{"compound": "CoSi2", "space_group": "Fm-3m", "system": "free-standing 1.2 nm diameter [100] nanowire, 48 atoms per repeat, as Co16Si32, 300 K, current along the wire", "method": "r2SCAN", "remark": "not checked against measurements; magnetic here, unlike the bulk, perhaps spuriously; functionals differ widely on its moments; its moments gain little, and may vanish with more k-points", "ballistic conductance (Fermi level shifted by -0.2 eV) [G₀]": 4.43, "ballistic conductance (Fermi level shifted by -0.1 eV) [G₀]": 4.26, "ballistic conductance (Fermi level shifted by +0.1 eV) [G₀]": 3.92, "ballistic conductance (Fermi level shifted by +0.2 eV) [G₀]": 4.12}
{"compound": "cubic RhSi", "space_group": "P2₁3", "system": "unsupported nanowire of diameter 0.59 nm with its axis along [110], made, 14-atom Rh₇Si₇ repeat unit, axial transport at 300 K", "method": "r2SCAN", "remark": "not checked against measurements", "ballistic conductance (Fermi level shifted by -0.2 eV) [G₀]": 0.741, "ballistic conductance (Fermi level shifted by -0.1 eV) [G₀]": 1.02, "ballistic conductance (Fermi level shifted by +0.1 eV) [G₀]": 1.14, "ballistic conductance (Fermi level shifted by +0.2 eV) [G₀]": 1.26}
{"compound": "RuAl", "space_group": "Pm-3m", "system": "free-standing 0.48 nm diameter [100] nanowire, 4 atoms per repeat, as Al2Ru2, 300 K, current along the wire", "method": "RPBE on rescaled r2SCAN geometries", "remark": "not checked against measurements", "ballistic conductance [G₀]": 3.90, "ballistic conductance per cross-sectional area [×10¹⁵ S/m²]": 1.66, "ratio to the bulk's ballistic conductance per area": 1.34, "ratio to the bulk's conductivity (at the same constant relaxation time)": 1.11}
{"compound": "hexagonal VSi₂", "space_group": "P6₂22", "system": "unsupported nanowire of diameter 0.48 nm with its axis along [0001], made, 9-atom V₃Si₆ repeat unit, axial transport at 300 K", "method": "PBEsol on rescaled r2SCAN geometries", "remark": "not checked against measurements; partly reconstructed from the ideal cut; functionals differ widely on its moments", "ballistic conductance [G₀]": 1.08, "ballistic conductance per cross-sectional area [×10¹⁵ S/m²]": 0.471, "ratio to the bulk's ballistic conductance per area": 1.08, "ratio to the bulk's conductivity (at the same constant relaxation time)": 0.981, "share of the ballistic conductance in the majority spin channel [%]": 53}
{"compound": "RuSi", "space_group": "Pm-3m", "system": "free-standing 0.81 nm diameter [100] nanowire, 12 atoms per repeat, as Ru6Si6, 300 K, current along the wire", "method": "r2SCAN", "remark": "not checked against measurements; magnetic here, unlike the bulk, perhaps spuriously; functionals differ widely on its moments; its moments gain little, and may vanish with more k-points", "ballistic conductance (Fermi level shifted by -0.2 eV) [G₀]": 5.81, "ballistic conductance (Fermi level shifted by -0.1 eV) [G₀]": 6.34, "ballistic conductance (Fermi level shifted by +0.1 eV) [G₀]": 5.53, "ballistic conductance (Fermi level shifted by +0.2 eV) [G₀]": 5.12}
{"compound": "tetragonal MoSi₂", "space_group": "I4/mmm", "system": "unsupported nanowire of diameter 0.44 nm with its axis along [001], made, 9-atom Mo₃Si₆ repeat unit, axial transport at 300 K", "method": "PBEsol on rescaled r2SCAN geometries", "remark": "not checked against measurements; partly reconstructed from the ideal cut", "ballistic conductance [G₀]": 1.73, "ballistic conductance per cross-sectional area [×10¹⁵ S/m²]": 0.877, "ratio to the bulk's ballistic conductance per area": 6.24, "ratio to the bulk's conductivity (at the same constant relaxation time)": 4.43, "share of the ballistic conductance in the majority spin channel [%]": 35}
{"compound": "cubic Ta", "space_group": "Im3̄m", "system": "unsupported nanowire of diameter 1.24 nm with its axis along [111], made, periodic cell of 19 atoms, current parallel to the wire, at 300 K", "method": "PBEsol on rescaled r2SCAN geometries", "remark": "not checked against measurements; functionals differ widely on its moments", "ballistic conductance [G₀]": 13.6, "ballistic conductance per cross-sectional area [×10¹⁵ S/m²]": 0.894, "ratio to the bulk's ballistic conductance per area": 0.497, "ratio to the bulk's conductivity (at the same constant relaxation time)": 0.268}
{"compound": "cubic Cu", "space_group": "Fm3̄m", "system": "unsupported nanowire of diameter 1.27 nm with its axis along [111], made, periodic cell of 69 atoms, current parallel to the wire, at 300 K", "method": "RPBE on rescaled r2SCAN geometries", "remark": "not checked against measurements", "ballistic conductance (Fermi level shifted by -0.2 eV) [G₀]": 12.3, "ballistic conductance (Fermi level shifted by -0.1 eV) [G₀]": 12.4, "ballistic conductance (Fermi level shifted by +0.1 eV) [G₀]": 11.4, "ballistic conductance (Fermi level shifted by +0.2 eV) [G₀]": 9.57}
{"compound": "NbP", "space_group": "I41md", "system": "free-standing 0.61 nm diameter [100] nanowire, 6 atoms per repeat, as Nb3P3, 300 K, current along the wire", "method": "r2SCAN", "remark": "not checked against measurements", "ballistic conductance [G₀]": 4.97, "ballistic conductance per cross-sectional area [×10¹⁵ S/m²]": 1.34, "ratio to the bulk's ballistic conductance per area": 22.1, "ratio to the bulk's conductivity (at the same constant relaxation time)": 25.2}
{"compound": "orthorhombic Ni₂Si", "space_group": "Pnma", "system": "unsupported nanowire of diameter 0.47 nm with its axis along [010], made, 6-atom Ni₄Si₂ repeat unit, axial transport at 300 K", "method": "r2SCAN", "remark": "not checked against measurements", "ballistic conductance [G₀]": 4.00, "ballistic conductance per cross-sectional area [×10¹⁵ S/m²]": 1.79, "ratio to the bulk's ballistic conductance per area": 2.75, "ratio to the bulk's conductivity (at the same constant relaxation time)": 4.08}
{"compound": "WSi2", "space_group": "I4/mmm", "system": "free-standing 0.77 nm diameter [001] nanowire, 27 atoms per repeat, as W9Si18, 300 K, current along the wire", "method": "r2SCAN", "remark": "not checked against measurements; magnetic here, unlike the bulk, perhaps spuriously; not relaxed again in its lowest spin state; another spin state competes; the k-mesh may miscount a channel", "ballistic conductance [G₀]": 6.92, "ballistic conductance per cross-sectional area [×10¹⁵ S/m²]": 1.15, "ratio to the bulk's ballistic conductance per area": 8.55, "ratio to the bulk's conductivity (at the same constant relaxation time)": 5.31, "share of the ballistic conductance in the majority spin channel [%]": 47}
{"compound": "cubic IrAl", "space_group": "Pm3̄m", "system": "unsupported nanowire of diameter 0.49 nm with its axis along [110], made, 6-atom Al₃Ir₃ repeat unit, axial transport at 300 K", "method": "RPBE on rescaled r2SCAN geometries", "remark": "not checked against measurements; functionals differ widely on its moments; its moments gain little, and may vanish with more k-points", "ballistic conductance (Fermi level shifted by -0.2 eV) [G₀]": 1.77, "ballistic conductance (Fermi level shifted by -0.1 eV) [G₀]": 2.15, "ballistic conductance (Fermi level shifted by +0.1 eV) [G₀]": 2.88, "ballistic conductance (Fermi level shifted by +0.2 eV) [G₀]": 2.98}
{"compound": "cubic Au", "space_group": "Fm3̄m", "system": "unsupported nanowire of diameter 1.32 nm with its axis along [100], made, periodic cell of 32 atoms, current parallel to the wire, at 300 K", "method": "r2SCAN", "remark": "not checked against measurements", "ballistic conductance [G₀]": 13.7, "ballistic conductance per cross-sectional area [×10¹⁵ S/m²]": 0.778, "ratio to the bulk's ballistic conductance per area": 0.897, "ratio to the bulk's conductivity (at the same constant relaxation time)": 0.698}
{"compound": "cubic Mo", "space_group": "Im3̄m", "system": "unsupported nanowire of diameter 0.86 nm with its axis along [111], made, periodic cell of 10 atoms, current parallel to the wire, at 300 K", "method": "RPBE on rescaled r2SCAN geometries", "remark": "not checked against measurements; functionals differ widely on its moments; the k-mesh may miscount a channel", "ballistic conductance (Fermi level shifted by -0.2 eV) [G₀]": 9.17, "ballistic conductance (Fermi level shifted by -0.1 eV) [G₀]": 9.15, "ballistic conductance (Fermi level shifted by +0.1 eV) [G₀]": 11.6, "ballistic conductance (Fermi level shifted by +0.2 eV) [G₀]": 14.3}
{"compound": "tetragonal NbAs", "space_group": "I4₁md", "system": "unsupported nanowire of diameter 0.62 nm with its axis along [100], made, 6-atom Nb₃As₃ repeat unit, axial transport at 300 K", "method": "PBEsol + non-self-consistent spin-orbit coupling on rescaled r2SCAN geometries", "remark": "not checked against measurements", "ballistic conductance [G₀]": 4.97, "ballistic conductance per cross-sectional area [×10¹⁵ S/m²]": 1.28, "ratio to the bulk's ballistic conductance per area": 27.5, "ratio to the bulk's conductivity (at the same constant relaxation time)": 32.9}
{"compound": "cubic Ir", "space_group": "Fm3̄m", "system": "unsupported nanowire of diameter 0.82 nm with its axis along [110], made, periodic cell of 10 atoms, current parallel to the wire, at 300 K", "method": "PBEsol on rescaled r2SCAN geometries", "remark": "not checked against measurements; functionals differ widely on its moments", "ballistic conductance [G₀]": 12.9, "ballistic conductance per cross-sectional area [×10¹⁵ S/m²]": 1.92, "ratio to the bulk's ballistic conductance per area": 0.939, "ratio to the bulk's conductivity (at the same constant relaxation time)": 0.391}
{"compound": "tetragonal TaP", "space_group": "I4₁md", "system": "unsupported nanowire of diameter 0.77 nm with its axis along [110], made, 14-atom Ta₇P₇ repeat unit, axial transport at 300 K", "method": "r2SCAN", "remark": "not checked against measurements; partly reconstructed from the ideal cut", "ballistic conductance (Fermi level shifted by -0.2 eV) [G₀]": 2.40, "ballistic conductance (Fermi level shifted by -0.1 eV) [G₀]": 2.95, "ballistic conductance (Fermi level shifted by +0.1 eV) [G₀]": 2.01, "ballistic conductance (Fermi level shifted by +0.2 eV) [G₀]": 2.18}
{"compound": "cubic W", "space_group": "Im3̄m", "system": "unsupported nanowire of diameter 1.28 nm with its axis along [110], made, periodic cell of 36 atoms, current parallel to the wire, at 300 K", "method": "r2SCAN", "remark": "not checked against measurements; magnetic here, unlike the bulk, perhaps spuriously; the k-mesh may miscount a channel", "ballistic conductance (Fermi level shifted by -0.2 eV) [G₀]": 8.75, "ballistic conductance (Fermi level shifted by -0.1 eV) [G₀]": 7.89, "ballistic conductance (Fermi level shifted by +0.1 eV) [G₀]": 6.47, "ballistic conductance (Fermi level shifted by +0.2 eV) [G₀]": 6.32}
{"compound": "cubic RhAl", "space_group": "Pm3̄m", "system": "unsupported nanowire of diameter 1.2 nm with its axis along [110], made, 36-atom Al₁₈Rh₁₈ repeat unit, axial transport at 300 K", "method": "PBEsol on rescaled r2SCAN geometries", "remark": "not checked against measurements; a slightly lower magnetic state may exist", "ballistic conductance [G₀]": 10.6, "ballistic conductance per cross-sectional area [×10¹⁵ S/m²]": 0.729, "ratio to the bulk's ballistic conductance per area": 1.72, "ratio to the bulk's conductivity (at the same constant relaxation time)": 1.00}
{"compound": "Pd2Si", "space_group": "P-62m", "system": "free-standing 0.79 nm diameter [0001] nanowire, 12 atoms per repeat, as Pd8Si4, 300 K, current along the wire", "method": "PBEsol + non-self-consistent spin-orbit coupling on rescaled r2SCAN geometries", "remark": "not checked against measurements; very sensitive to the Fermi level", "ballistic conductance [G₀]": 2.86, "ballistic conductance per cross-sectional area [×10¹⁵ S/m²]": 0.463, "ratio to the bulk's ballistic conductance per area": 0.975, "ratio to the bulk's conductivity (at the same constant relaxation time)": 0.424}
{"compound": "hexagonal Co", "space_group": "P6₃/mmc", "system": "unsupported nanowire of diameter 1.05 nm with its axis along [0001], made, periodic cell of 33 atoms, current parallel to the wire, at 300 K", "method": "r2SCAN on rescaled PBEsol geometries", "remark": "not checked against measurements; a lower magnetic state may have been missed; the k-mesh may miscount a channel", "ballistic conductance (Fermi level shifted by -0.2 eV) [G₀]": 8.20, "ballistic conductance (Fermi level shifted by -0.1 eV) [G₀]": 9.04, "ballistic conductance (Fermi level shifted by +0.1 eV) [G₀]": 10.1, "ballistic conductance (Fermi level shifted by +0.2 eV) [G₀]": 10.5}
{"compound": "Pt", "space_group": "Fm-3m", "system": "free-standing 1.95 nm diameter [110] nanowire, 55 atoms per repeat, 300 K, current along the wire", "method": "r2SCAN on rescaled PBEsol geometries", "remark": "not checked against measurements; the k-mesh may miscount a channel", "ballistic conductance (Fermi level shifted by -0.2 eV) [G₀]": 51.7, "ballistic conductance (Fermi level shifted by -0.1 eV) [G₀]": 51.5, "ballistic conductance (Fermi level shifted by +0.1 eV) [G₀]": 45.6, "ballistic conductance (Fermi level shifted by +0.2 eV) [G₀]": 41.6}
{"compound": "hexagonal Os", "space_group": "P6₃/mmc", "system": "unsupported nanowire of diameter 0.44 nm with its axis along [21̄1̄0], made, periodic cell of 3 atoms, current parallel to the wire, at 300 K", "method": "PBEsol on rescaled r2SCAN geometries", "remark": "not checked against measurements", "ballistic conductance (Fermi level shifted by -0.2 eV) [G₀]": 3.84, "ballistic conductance (Fermi level shifted by -0.1 eV) [G₀]": 2.85, "ballistic conductance (Fermi level shifted by +0.1 eV) [G₀]": 3.01, "ballistic conductance (Fermi level shifted by +0.2 eV) [G₀]": 3.94}
{"compound": "Al", "space_group": "Fm-3m", "system": "free-standing 1 nm diameter [110] nanowire, 14 atoms per repeat, 300 K, current along the wire", "method": "r2SCAN", "remark": "not checked against measurements", "ballistic conductance (Fermi level shifted by -0.2 eV) [G₀]": 16.4, "ballistic conductance (Fermi level shifted by -0.1 eV) [G₀]": 16.1, "ballistic conductance (Fermi level shifted by +0.1 eV) [G₀]": 16.2, "ballistic conductance (Fermi level shifted by +0.2 eV) [G₀]": 17.7}